| crystal | system | functional | remark | result |
|---|---|---|---|---|
| amorphous multicomponent oxide with In, Ga and Zn cations in a mole ratio of 3:1:2 | Zn atom (neighbours O at 1.89, 1.98 and 2.01 Å; H at 1.72 Å; nearest metal Ga at 3.12 Å; 1.72 Å from the defect) at an O vacancy holding two H (charge 0; as two H on metals; the missing O was bonded to 1 In, 1 Ga and 2 Zn; nearest metals Zn at 1.9 Å, Ga at 1.9 Å, Zn at 2.2 Å, In at 2.8 Å and Ga at 3.4 Å) | r²SCAN ΔSCF | not checked against measurements; a learned potential made the glass | core-level Zn 2p binding-energy shift (relative to its element's mean in the defect-free film) -0.06 eV |
| Ta,N-codoped polar orthorhombic ZrO₂ (Pca2₁) with Ta on 3.12% of cation sites and N on 1.56% of anion sites | fully relaxed, one Zr₃₁TaO₆₃N special quasirandom structure (SQS), single-domain, x_1 along the long axis and x_3 along P, with P referenced to fluorite | DFT-LDA | not checked against measurements | piezoelectric constant d33 -3.2 pm/V; piezoelectric constant d31 -1.0 pm/V; piezoelectric constant d32 -2.9 pm/V; piezoelectric constant d15 -2.3 pm/V; piezoelectric constant d24 9.1 pm/V; piezoelectric constant d33,f of a clamped film (along c) -4.51 pm/V |